ωB97X-D3(BJ) predicts that gaseous Zr(SiH3)4⁺ (doublet, rearranged, cation of: tetrakis(silyl)zirconium) has a closest Zr-Si distance of 2.534 angstrom.